Calculated properties

| formula | case | theory | remark | result |
|---|---|---|---|---|
| alpha-cristobalite SiO2 (101) surface, single silanol coverage 4.9 /nm² | reaction O-AlMe2* + H2O → O-AlMe(OH)* + CH4 (co-reactant's ligand exchange; following O-H* + AlMe3 → O-AlMe2* + CH4; the grafted Al is bonded to one O and one OH of the surface), 1.63 nm² simulation cell | transition-state theory on rev-vdW-DF2//r2SCAN+rVV10 | r2SCAN+rVV10 missed its lab check on barriers | log10(rate/s⁻¹) per free site from the gas at 1 Torr, 200 °C 4.5; log10(rate/s⁻¹) per free site from the gas at 1 Torr, 300 °C 4.1; log10(rate/s⁻¹) per free site from the gas at 1 Torr, 400 °C 3.7; log k (base 10, s⁻¹) referenced to the adsorbed state, T = 100 °C 3.9; log k (base 10, s⁻¹) referenced to the adsorbed state, T = 200 °C 5.4; log k (base 10, s⁻¹) referenced to the adsorbed state, T = 300 °C 6.5 |
| clean Si(001)-(2×1) with rebonded SB steps | reaction GeH4(g) → GeH3* + H* (dissociative adsorption) at two neighbouring rebonded atoms at a step's foot (bare Si and bare Si), 4.73 nm² simulation cell | transition-state theory on r2SCAN+rVV10 | this method missed its lab check on barriers; the steps were kept buckled, though a level form with spins is lower in some methods | log10(rate/s⁻¹) per free site from the gas at 1 Torr, 600 °C 4.3; log10(rate/s⁻¹) per free site from the gas at 1 Torr, 800 °C 4.1; log10(rate/s⁻¹) per free site from the gas at 1 Torr, 1000 °C 3.9 |